DFT-PBEsol run on orthorhombic ordered Hf0.25Ti0.75O2 (C222, No. 21) finished: average ε_∞ = 5.988, mean long-wavelength refractive index = 2.447
DFT-r2SCAN run on triclinic Sc8InGaAl2N12 (P-1, No. 2), -1.5% biaxial strain in the (001) plane (remark: doubtful) finished: average ε_∞ = 8.217, mean long-wavelength refractive index = 2.867
DFT-PBEsol run on trigonal MgCd2Te3 (P3m1, No. 156), +2% biaxial strain in the (0001) plane (remark: doubtful) finished: average ε_∞ = 7.927
r²SCAN+D4 run on trigonal ordered Mg0.5Zn0.5O (P3m1, No. 156) finished: average ε_∞ = 3.743, mean long-wavelength refractive index = 1.935, refractive index difference n_e − n_o = -0.026
DFT-PBEsol run on Ag2S (Cmcm) (remark: doubtful) finished: average ε_∞ = 10.41, mean long-wavelength refractive index = 3.227; vs measured: Ag2S (P21/c): refractive index 3.55 (at 589 nm, only one index listed)
DFT-PBE run on 3C-GaP finished: average ε_∞ = 10.74, mean long-wavelength refractive index = 3.277, refractive index difference n_e − n_o = 0.000; vs measured: electronic permittivity 9.11 (cubic), refractive index 3.36 (zincblende, 300 K)
DFT (LDA) run on CuAu-ordered Ga0.5Al0.5As, +2% uniaxial strain along [001], other dimensions held (remark: doubtful) finished: average ε_∞ = 11.82
DFT-PBEsol run on monoclinic InSc2BN4 (Cm, No. 8) (remark: doubtful) finished: average ε_∞ = 8.193, mean long-wavelength refractive index = 2.862